{"compound": "MgHfRuRh", "space_group": "F-43m, cubic", "method": "BEEF-vdW", "density of states within about 0.2 eV of the Fermi level [states/eV per atom]": 0.570, "mean Fermi velocity [10⁵ m/s]": 5.443}
{"compound": "WPtCd", "space_group": "P4/nmm, tetragonal", "system": "+3% (001) biaxial strain, out-of-plane dimension fixed", "method": "DFT-HSE06", "density of states within about 0.2 eV of the Fermi level [states/eV per atom]": 0.433, "energy relative to the unstrained cell [meV/atom]": 40.85, "mean in-plane stress, positive in tension [GPa]": 11.51}